Calculated properties

- BaCaCdBiAs (#36): r2SCAN with spin-orbit coupling energy gap from the r2SCAN meta-GGA with spin-orbit interaction 0.18 eV
- SnBr₂ (tin dibromide) (#62): r2SCAN with spin-orbit coupling energy gap from the r2SCAN meta-GGA with spin-orbit interaction 2.67 eV; vs experimental value: band gap = 3.4 eV